Simulation summary

Crystal	Space group	System	Functional	Remark	Nearest-neighbor P-N distance (charge state +2) [Å]	Phosphorus displacement from the lattice site in the +2 charge state [Å]	Nearest-neighbor P-N distance (charge state 0) [Å]	Phosphorus displacement from the lattice site in the 0 charge state [Å]	Nearest-neighbor P-N distance (charge state -2) [Å]	Phosphorus displacement from the lattice site in the -2 charge state [Å]
Al₇BN₈	Cm, No. 8	phosphorus atom occupying an aluminum lattice site, ordered compound, not a random alloy, Wyckoff site 4b, 4 × N at d_avg = 1.88 Å	HSE06	this charge state isn't settled	1.61	0.14	1.73	0.20	1.78	0.63